DFT results

- BaTa5O8 (P4/m): r²SCAN stiffness coefficient c16 -12.0 GPa
- AgF2 (silver(II) fluoride) (No. 60): r²SCAN+rVV10 ΔE to next VB (same spin) 0.00 eV
- ordered PdIn0.5Al0.5 (No. 4): r²SCAN CIELAB lightness L* 79, colour parameter a* 1, CIELAB b* 0.00, colour coordinate C* (CIELAB) 1
- C12H8MnN8 (No. 4): r²SCAN+rVV10 shifted to the HSE06 gap static index of refraction (electronic only) 1.87, ε_∞ 3.49, n at 589 nm 1.93, optical anisotropy Δn in the long-wavelength limit 0.241, birefringence Δn at 589 nm 0.255, ν_d 17
- Y3Ru2Rh (No. 65): r²SCAN Fermi-level DOS projected onto Y 4d orbitals (per eV per Y atom) 0.35, Fermi-level DOS projected onto Ru 4d orbitals (per eV per Ru atom) 0.51, Fermi-level DOS projected onto Rh 4d orbitals (per eV per Rh atom) 0.38
- Ba2Sr4Sb3F2 (No. 139): r²SCAN+rVV10 σ_abs/V for a small spherical nanoparticle in water at λ = 400–700 nm 8.1 μm²/μm³, σ_abs/V for a small spherical nanoparticle in water at λ = 700–1350 nm 5.4 μm²/μm³
- SrCuNiF6 (No. 5): r²SCAN+U first-neighbor distance r(Cu–F) 1.93 Å, first-neighbor distance r(Ni–F) 1.97 Å, first-neighbor distance r(Sr–F) 2.40 Å
- LiSrIrF6 (No. 149): r²SCAN formation energy -2.8 eV per atom
- LaAgAs (P63/mmc): r²SCAN free-carrier plasma frequency 3.14 eV, Fermi velocity v_F (rms) 3.31 ×10⁵ m/s, product of electrical resistivity ρ and carrier mean free path λ 18.2 ×10⁻¹⁶ Ω m², ħω_p,min 2.60 eV, largest principal value of ω_p 3.38 eV, ρ × λ (best axis) 16.1 ×10⁻¹⁶ Ω m²
- β-hafnium nitride chloride: r²SCAN+rVV10 E_hull 0.0 meV/atom, cohesive energy per atom 6.46 eV per atom, volumetric mass density 7.46 g/cm^3, ΔH_f (incl. SOC) -2.194 eV per atom
- Na3Ca2OsO6 (No. 12): r²SCAN electron effective mass for density of states calculations 12 m_e, effective DOS N_c (T = 300 K) 1.1e+21 cm⁻³, energy distance to the next-lowest conduction band with the same spin orientation 0.00 eV, hole effective mass m_p* 7.2 m_e, DOS effective mass m*_DOS (holes) 6.6 m_e, hole effective density of states (Nv) at room temperature 4.2e+20 cm⁻³
- FeHfSbO6 (No. 102): r²SCAN+U ΔE to next VB (same spin) 0.26 eV